First-principles data

With r2SCAN, we obtain for DyRu2P2 (space group I4/mmm) an average net Bader charge per Dy atom of 1.66 e, an average net Bader charge per Ru atom of -0.32 e and an average net Bader charge per P atom of -0.51 e.
Calculations on Zr6IrPt (space group I4/mmm) with r2SCAN yield a L* value of 83, a CIE a* of 1, a CIE 1976 b* coordinate of 7 and a CIELAB chroma C* of 7.
Calculations on GaSbO3 (space group R-3) with r²SCAN+rVV10 yield a pressure derivative of the band gap of -112 meV/GPa, a theoretical volumetric deformation potential of the energy gap of 2.74 eV, a theoretical hydrostatic deformation potential of the lowest direct gap (dE/d ln V) of 2.75 eV and a bulk modulus B of 24.4 GPa.
Calculations on C16H20Mo6N6O22Zn (space group P-1) with r²SCAN+rVV10 yield an E_form of -0.9 eV/atom.
With HSE06, we obtain for Cs2KCmI6 (space group Fm-3m) a theoretical electronic band gap of 4.3 eV.
Calculations on Zn2(O2)F4 (space group Cm) with r²SCAN+rVV10 yield a Zn 3d PDOS per atom integrated over occupied states of 10, a Zn 3d-band center vs. VBM (occupied states) of -4.59 eV, an O 2p PDOS per atom integrated over occupied states of 3.7, an O 2p-band center vs. VBM (occupied states) of -4.68 eV, a F 2p PDOS per atom integrated over occupied states of 5.8 and a F 2p-band center vs. VBM (occupied states) of -4.32 eV.
Calculations on Zr4Ru (space group I4/m) with r2SCAN (remark: metallic, and in good metals electrons carry most of the heat) yield a ratio of bulk modulus to shear modulus of 2.34, a longitudinal sound velocity vL of 4.89 km/s, a transverse speed of sound of 2.55 km/s, an average sound velocity of 2.85 km/s, a Debye temp. of 309 K and a minimum lattice thermal conductivity κ_min of 0.74 W/m·K.
With r2SCAN, we obtain for La3Ag4Si4 (space group Immm) a DOS at the Fermi level of 0.42 per eV per atom.